First-principles data

We ran r2SCAN+SOC on a freestanding sheet of NbMoS2Se2 and found that its density of states within about 0.4 eV of the Fermi level is 0.511 states/eV per atom. We ran GGA-PBEsol on ZrTi2Mn in P4/mmm and found that its elastic constant C13 is 90.94 GPa, its elastic constant C33 is 161.9 GPa, its elastic constant C44 is 20.41 GPa, its Poisson's ratio (Hill average) is 0.373, its longitudinal speed of sound in a polycrystal is 5.328 km/s and its transverse speed of sound in a polycrystal is 2.396 km/s. When the (10-10) surface plane of gallium aluminum antimonide (Ga2AlSb3) in #186 (11.2 Å film) is calculated with HSE, the electron affinity is 3.89 eV. When lanthanum boride (LaB8) in #191 is calculated with MACE-MPA-0 (machine-learned potential), the highest zone-centre vibration of the computed cell is 773.2 cm⁻¹. We ran GGA-PBEsol on the Pb3SnSSe3 (010) surface in #8 (10.6 Å film) and found that its calculated smallest direct gap is 0.579 eV. We ran HSE on Al24GeP15As4Sb4 in #8 and found that its calculated widest gap near the Fermi level is 1.095 eV and its calculated gap between filled and empty levels is 0.000 eV. We ran MS-PBEl on intermetallic Ca2Pt2In in #15 and found that its density of states within about 0.4 eV of the Fermi level is 0.369 states/eV per atom. When the (001) surface plane of rubidium copper telluride (RbCuTe3) in #15 (3.8 Å film) is calculated with HSE, the calculated smallest direct gap is 1.642 eV. When In3Ga3S2Te4 in #8 is calculated with rVV10, the bulk modulus is 24 GPa. We ran MACE-MPA-0 (machine-learned potential) on Li2BaO2 in P-3m1 and found that its shear modulus (Hill average) is 28.74 GPa, its Young's modulus (Hill average) is 74.89 GPa, its elastic constant C11 is 81.67 GPa, its elastic constant C12 is 39.11 GPa, its elastic constant C13 is 47.10 GPa and its elastic constant C33 is 176.4 GPa. We ran r²SCAN on the neutral W_Se defect (next to 2 Ta and 1 W) in tantalum tungsten selenide (TaWSe4) in #51 (24-atom cell) and found that its density of states within about 0.4 eV of the Fermi level is 0.292 states/eV per atom. When intermetallic NbMoNi2Al4 in #115 is calculated with HSE, the density of states within about 0.4 eV of the Fermi level is 0.624 states/eV per atom.